At the HISS level, an O vacancy near the interface of SiO2 on relaxed Si0.25Ge0.75(001) (1.4 Å into the amorphous SiO2 from interface 1, total charge 0, reaction: Si-Si + H2 → Si-H + H-Si) (remark: one path at one site in one model; the products have a lower arrangement; not checked against measurements) shows a final-state energy, EFS, with the bare neutral site and H2 in the gas phase as the energy zero of 0.90 eV.